Simulation summary

Nb$_{6}$NiRu$_{5}$ (space group C2/m, monoclinic) by r2SCAN → plasma frequency 3.23 eV, rms Fermi velocity 3.02 ×10⁵ m/s, resistivity times mean free path 16.1 ×10⁻¹⁶ Ω m², lowest plasma frequency 2.90 eV, highest plasma frequency 3.50 eV, resistivity times mean free path along best axis 13.7 ×10⁻¹⁶ Ω m²
NaTlCa$_{2}$I$_{6}$ (space group R3, rhombohedral) by r2SCAN+rVV10 → electrons per atom (filled shells, Tl 6s) 2.0, band centre from the valence band top (filled shells, Tl 6s) -3.73 eV, electrons per atom (filled shells, Tl 6p) 1.0, electrons per atom (filled shells, I 5p) 5.6, band centre from the valence band top (filled shells, I 5p) -1.48 eV